AlVN2 [P-4m2] by LDA => net magnetization 0.30 μB/atom
Al2NiCu [Fm-3m] by LDA => calculated band gap Eg 0.00 eV